Formula  Space group  System  Method  Remark  Result
CaRhIn  Pnma  r2SCAN structure, axes b < a < c  HSE06 + Boltzmann transport with a constant mean free path  not checked against measurements  three-axis average of the transverse orbital MR at a field-mean free path product of 100 T nm 3.2 %; three-axis average of the transverse orbital MR at a field-mean free path product of 1000 T nm 58 %; longitudinal orbital magnetoresistance Δρ/ρ at Bℓ = 100 T nm, averaged over three axes 1.8 %; longitudinal orbital magnetoresistance Δρ/ρ at Bℓ = 1000 T nm, averaged over three axes 28 %
H-passivated Si0.5Ge0.5(100)-2×1 surface with one H atom per dimer atom  -  band of the Ge-H stretch of GeH bonded to two Ge and Si (one mode per cell) at the reacting site before the step Si-H* + Hf(NMe2)4 → Si-Hf(NMe2)3* + HNMe2, 1.2 nm² cell  DFT-PBEsol  not checked against measurements; one random arrangement of the alloy; rough, from few k-points  IIR per cell (in-plane, x + y) 56 km/mol
pristine W(110)  -  reaction Mo(MeCp)(CO)2(NO) → O* + C8H7MoNO2* (Mo(MeCp)(CO)2(NO) = dicarbonyl(methylcyclopentadienyl)(nitrosyl)molybdenum) at a full inhibitor layer of acetic acid (bound by AcOH → C2H3O2* + ½ H2; 7.4 per nm²), 1.48 nm² cell, gas at 10 Pa  transition-state theory on optB88-vdW//r²SCAN+rVV10  not checked against measurements; from a constrained structure, not a true saddle; the final products' energy is unknown; the inhibitors move aside, over an unknown barrier; with estimated vibrations  log₁₀ of the net reaction rate per surface site (s⁻¹) at 150 °C, side reactions ignored -46.5; log₁₀ of the net reaction rate per surface site (s⁻¹) at 250 °C, side reactions ignored -38.6; log₁₀ of the net reaction rate per surface site (s⁻¹) at 350 °C, side reactions ignored -33.2
Cu  Fm-3m  cleavage through a sheet of In on Cu sites in the (111) plane, 4.52 In per nm² or 1 per 4 primitive cells of the plane, neutral cell, cut between atomic planes 2.06 Å apart  PBEsol on rescaled r²SCAN geometries  the same calculation in r2SCAN missed its lab check  change in relaxed work of separation per In atom (bulk-to-surface segregation energy, negative if embrittling) -1.28 eV; relative shift of the relaxed separation work from the pure-crystal value -28.3 %
Ca2Cu2Ga  Immm  r2SCAN structure, axes a < b < c  LAK  -  G/A (ballistic) across (111) 0.539 ×10¹⁵ S/m²
gas-phase reaction InMe2(OiPr) + NH3 → InMe(NH2)(OiPr) + CH4  -  -  transition-state theory on ωB97M-V//PBE0-D3(BJ)  not checked against measurements; the barrier from the reactants' complex may be much higher  common logarithm of the pseudo-unimolecular rate constant in s⁻¹ at 200 °C with the co-reactant at 100 Pa -8.0; common logarithm of the pseudo-unimolecular rate constant in s⁻¹ at 300 °C with the co-reactant at 100 Pa -6.2; common logarithm of the pseudo-unimolecular rate constant in s⁻¹ at 400 °C with the co-reactant at 100 Pa -5.0
hydrated C6H4N3⁻ ion in solution  -  singlet; ligand, in any protonation state: benzotriazole  B3LYP-D4/C-PCM with 12 explicit outer waters  -  average number of hydrogen bonds donated to outer-sphere water molecules 0.0; mean H-bond count with outer waters (solute as acceptor) 4.7
single gas-phase pair of neutral K and Pb atoms  -  lowest electronic state found, relative to the separate atoms  scalar-relativistic CCSD(T)  not checked against measurements; lacks spin-orbit coupling, which matters here  interatomic potential at 1.6 Å 21.70 eV; interatomic potential at 1.8 Å 10.97 eV; interatomic potential at 2 Å 5.578 eV; interatomic potential at 2.2 Å 2.634 eV; interatomic potential at 2.4 Å 0.792 eV; interatomic potential at 2.6 Å -0.261 eV
an O vacancy near the interface of amorphous Al2O3 on amorphous In3GaZn2O8  -  5.1 Å into the amorphous Al2O3 from interface 2, total charge 0, reaction: the O vacancy + H2 → 2 H on its cations  RPBE  one path at one site in one model; not checked against measurements  energy change from the isolated neutral site and gaseous H2 to the initial state 1.20 eV; relative energy of the transition state (zero: separated neutral site and H2 gas molecule) 2.17 eV; EFS − E(site⁰) − E(H2, gas) 0.85 eV
amorphous indium gallium oxide with an atomic In:Ga ratio of 1:1  -  O atom (bonded to 1 In and 2 Ga; to 2 In and 2 Ga without the defect; 2.78 Å from the defect) at an O vacancy holding one H (charge -1; as H on metal; the missing O was bonded to 1 In and 2 Ga; nearest metals In at 1.5 Å, Ga at 1.7 Å, Ga at 2.7 Å, Ga at 3.5 Å and In at 3.7 Å)  LAK on r²SCAN geometries  such values missed their lab check; a learned potential made the glass; metals trap two of the electrons, and in HSE06 such forms are almost never as stable as charge +1  ¹⁷O quadrupole coupling C_Q (eQV_zz/h) 5.76 MHz
fluorite NiSi2(110) with a flat, clean surface  -  primitive surface cell  DFT-r2SCAN  -  Δd12/d12 -0.3 %
amorphous In2O3  -  O atom (bonded to 4 In; 3.97 Å from the defect) at interstitial H (charge -1; as a hydroxyl; nearest metals In at 2.7 Å, In at 2.8 Å, In at 2.9 Å, In at 3.0 Å and In at 3.1 Å)  DFT-r2SCAN  not checked against measurements; a learned potential made the glass; it may ionize in a larger cell; metals trap two of the electrons, and in HSE06 such forms are almost never as stable as charge +1; without the cell's charged background, about 0.2 eV higher per unit of positive charge; with the core hole its sign may differ  O 1s binding energy shift without final-state effects, relative to the O average in the defect-free film 0.18 eV; ΔEB(O 1s, initial state) with respect to the same site in the defect-free cell 0.08 eV
SiGe (F-43m) with Sb on 3.7% of the Ge sites (8.7×10²⁰ cm⁻³)  -  ordered alloy, periodic array of neutral dopants, at the undoped r2SCAN lattice, no spin-orbit coupling  HSE06 on r²SCAN geometries  not checked against measurements  rigid-band EF − E_CBM of the pure host at equal electron concentration 0.269 eV; electronic density of states at EF from the undoped band structure, rigidly filled with the same number of conduction electrons 5.2e+21 per eV per cm³
Ru(0001) slab with an adatom  -  reaction Ru(CO)* → Ru(CO)(g) at the added Ru atom (originally bonded to 3 Ru), 1.57 nm² cell  RPBE//r²SCAN+rVV10  not checked against measurements; its electronic state is in doubt  desorption energy of the volatile etch product 3.27 eV
first intermediate in the aqueous cleavage of the Si-C bond of SiF3-CH2SiH3 (a cluster model of SiC or SiCO) by F⁻  -  3 further explicit waters, etchant at 1 mol/L, associative path; at this point: adduct  ωB97M-V/SMD//B3LYP-D4  -  Wiberg bond order between the central Si and the leaving C 0.77; IAO partial charge of the central Si 1.94 e; IAO charge on the leaving C -1.13 e
the aqueous equilibrium [Cu(H2O)4]⁺ + SO3²⁻ ⇌ [Cu(SO3)(H2O)2]⁻ + 2 H2O  -  ligand, in any protonation state: sulfite  r²SCAN-D4/SMD//B3LYP-D4 with 12 explicit outer waters  the same calculation in ωB97M-V/SMD missed its lab check; the method's mean absolute error on like measurements is 1.9 log units  lg K for complex formation at 25 °C 8.8
Pb_S defect in a free-standing 2H-WS2 monolayer  -  -  DFT-HSE06  such sites, shapes and spins missed their lab check  total magnetic moment (spin only) in charge state 0 2 μ_B; separation between the Pb atom and its closest neighbour, W, for q = 0 3.06 Å; Pb Bader charge, charge state 0 0.58 e; total magnetic moment (spin only) in charge state -1 1 μ_B; separation between the Pb atom and its closest neighbour, W, for q = -1 2.99 Å; Pb Bader charge, charge state -1 0.41 e
gaseous PS  -  name: phosphorus monosulfide  ωB97X-D3(BJ)  -  E_ZPE 0.050 eV; harmonic wave number ν̃_harm 809 cm-1
ZnInGaO4  R3m  As substituting for Zn (As(Zn)), ordered model, charge +3, no free-carrier scattering, 1e20 defects/cm³, 300 K, relaxation-time approximation  PBEsol (partly with r²SCAN force constants) + T-matrix and Boltzmann transport  the same calculation in r2SCAN missed its lab check on dopants that give free carriers; the defect's scattering is probably a little low; the real, disordered material conducts heat much less well  phonon frequency at 50% thermal conductivity accumulation 1.3 THz; phonon MFP at 50% thermal conductivity accumulation 310 nm
gas-phase reaction Al(N(CH3)2)(CH3)2 → AlH(CH3)2 + CH3NCH2  -  -  ωB97M(2)//PBE0-D3(BJ)  the same calculation in ωB97M-V missed its lab check  heat of reaction, ΔH, at 298 K 188.3 kJ mol⁻¹
bare α-Al2O3(0001)  -  C atom (bonded to 3 H and Si; one of 3 alike) of intact adsorbed SiHMe3, coverage 0.73 per nm²  r²SCAN on r²SCAN+rVV10 geometries  at best metastable, as a reacted form is lower  initial-state Bader charge of C (no core hole) -0.82 e; Bader charge of C with the core hole (hole charge included) -1.45 e; Bader electrons gained by the adsorbate upon core-hole creation (overestimates the charge transfer) 0.07; initial-state C 1s CLS range over like atoms (max − min) 0.31 eV
hcp Co  -  Co-vacancy-assisted migration of Co-site Si, path: the lowest for long-range travel within one plane  DFT-PBEsol  -  migration energy barrier 0.75 eV
the reaction Hf(HCl)NCl2* → HfNCl2* + HCl* on Hf/N-terminated HfN(100)  -  -  RPBE//rev-vdW-DF2  freeing the products takes more than this barrier; a reactant or product has no intact minimum  activation barrier relative to the adsorbed reactant 0.00 eV
O-vacancy defect near the interface between SiO2 and GaN(1-100)  -  5.4 Å into the amorphous SiO2 from interface 2, at a site bonded to 2 Si, Fermi level at the VBM of GaN, against O2 molecules  DFT-r2SCAN  one site in one model; not checked against measurements  E_form(q = +2) 5.34 eV; E_form(q = +1) 5.77 eV; E_form(q = 0) 5.56 eV
Si–O bond cleavage by aqueous H2F3⁻ in the low-k organosilicate cluster model Si(OSiH3)2(CH3)-OSiH3  -  3 further explicit waters, etchant at 1 mol/L, associative path  ωB97M-V/SMD//B3LYP-D4  this method missed its lab check; in ωB97M-V/SMD it lies below a neighboring minimum, so is no barrier from that side  Gibbs free energy of TS2 (Si–O bond cleavage with 2 H transfers) relative to the separated reactants at 25 °C 60.0 kJ mol⁻¹
AlN(0001) with Al on-top site coverages θ(OH) = 0.75 and θ(H2O) = 0.25  -  band of the wag of OH2 bonded to Al (the higher in wavenumber of 2 such; 2 modes per cell), 1.0 nm² cell  DFT-PBEsol  the slab has an unscreened polarization field  intensity-weighted ⟨ν̃_harm⟩ 1095 cm-1
a-Si2N2O  -  reaction Si-N + NH3 → Si-NH2 + H-N of one molecule with one Si-N bond, at one 1.87 Å bond picked for a low product, with the attacked Si bonded to 1 O and 3 N, and the leaving N to 3 Si at angles of 89° and 153° to the bond, with the molecule beside it, before it reacts  r²SCAN+rVV10  a learned potential made the glass  QTAIM charge of the attacked Si center 3.12 e; Bader charge on the leaving N atom -2.26 e; atoms-in-molecules (AIM) net charge of the molecule's nitrogen -1.42 e; net atomic charge of the transferred H from Bader analysis 0.45 e
short-circuited W(110)/Hf0.5Zr0.5O2(001)/W(110) capacitor with a polar Pca2_1 film  -  8 cation planes thick, ordered alloy, bcc W strained to fit the film, abrupt single-domain model, polarization counted from cubic fluorite, with 1/2 O added and 1/2 H added for each outermost cation at its top interface, polarized toward the top interface  TASK on r²SCAN+rVV10 geometries  the same calculation in HSE06 missed its lab check  conduction-band offset from the electrode Fermi level (P away from the interface) 1.87 eV; electron injection barrier at the electrode to which the polarization points 1.96 eV; hole Schottky barrier height with polarization pointing away from the interface 3.48 eV; Φp (P pointing toward the interface) 3.38 eV
Fe(CO)2⁻ + NO channel of dissociative attachment to Fe(CO)2(NO) in the gas phase  -  -  ωB97M-V//ωB97X-D3(BJ)  not checked against measurements; spin-contaminated; a ground state's spin is unsure  thermochemical threshold Eth(0 K) 1.06 eV
non-crystalline In–Ga–Zn oxide with [In]:[Ga]:[Zn] = 4:2:3  -  Zn atom (bonded to 4 O at 1.98 to 2.02 Å), defect-free, quenched sample 4  DFT-r2SCAN  such values missed their lab check; a learned potential made the glass  ⁶⁷Zn quadrupole coupling C_Q (eQV_zz/h) 15.4 MHz; ηQ 0.74
polar orthorhombic (Pca21) HfO2 with Er on 6.25% of the cation sites and compensating vacancies on 1.56% of the O sites  -  (001) film at 0% biaxial strain, one quasi-random Hf30Er2O63 cell  r²SCAN+rVV10  -  effective coordination number of Er 6.4; average bond length of Er 2.245 Å; effective coordination number of Hf 6.7; average bond length of Hf 2.129 Å; effective coordination number of O 3.4; average bond length of O 2.133 Å
C-doped InAs (F-43m, 2.8×10²⁰ cm⁻³, 1.56% of As sites substituted)  -  periodic array of neutral dopants, at the undoped r2SCAN+rVV10 lattice, no spin-orbit coupling  LAK on r²SCAN geometries  the same calculation in HSE06 missed its lab check  calculated ΔEg on doping (host-like band edges) -0.054 eV